## Ga₄Li₃RbH₄ (space group Pm, no. 6)
r²SCAN results
formation enthalpy: -0.24 eV per atom

## Li4Sr4As3P (space group Pm), at 3 GPa
HSE06 results
calculated lowest direct bandgap: 1.643 eV
m_h* (harmonic average over directions): 0.327 m₀

## LuSeO₃F (space group P-1, no. 2)
r²SCAN results
m_h* (harmonic average over directions): 2.013 m₀

## C₂₂H₁₈N₄O₆S₂ (space group P2₁/c, no. 14), under uniaxial strain of +0.5% in the [100] direction
rVV10 results
remark: doubtful
CBM effective mass: 5.09 m₀

## Hf2ZrGe2 (space group P4/mbm)
r2SCAN+SOC results
near-Fermi-level density of states (DOS, window half-width ≈ 0.2 eV): 0.670 states/eV per atom

## YSr₂O₃ (space group P-3m1, no. 164), 17% unlike-species pairs, P-3m1 ordering
WC results
remark: doubtful: it includes the strain energy of another functional's geometry
relative energy vs. the P-3m1 ordering with 33% heteroatomic pairs: 13.31 meV atom⁻¹

## PtRh₃Y₄ (space group P4/mmm, no. 123)
LDA results
remark: doubtful: it includes the strain energy of another functional's geometry
formation enthalpy: -0.92 eV per atom

## In₂Co (space group Fddd, no. 70), under uniaxial strain of -1.5% in the [001] direction
HISS results
near-Fermi-level density of states (DOS, window half-width ≈ 0.4 eV): 0.396 states/eV per atom
E(ε) − E(0): 2.180 meV atom⁻¹
σ_uniaxial (tensile > 0): -2.679 GPa

## V₂MnTe₄ (space group Cm, no. 8)
PET-OMat-S (machine-learned potential) results
remark: doubtful: it relaxed to a cell whose proportions differ from the given one's by over 8%
compression modulus: 41 GPa

## Pb₂Ba₂As₂O (space group I4/mmm, no. 139)
MACE-MPA-0 (machine-learned potential) results
elastic stiffness constant C44: 17.07 GPa
Poisson's ratio (Hill): 0.275
polycrystalline longitudinal sound velocity: 3.142 km s⁻¹
transverse acoustic velocity v_T in polycrystalline form: 1.750 km s⁻¹
elastic-constant Debye temperature T_D: 187.2 K

## NiCo₄Fe₄Mn (space group P4mm, no. 99)
PBEsol results
max. atomic spin moment m_s: 2.295 μ_B

## MnSe₂ (space group Cmmm, no. 65)
PBEsol results
calculated energy gap: 0.00 eV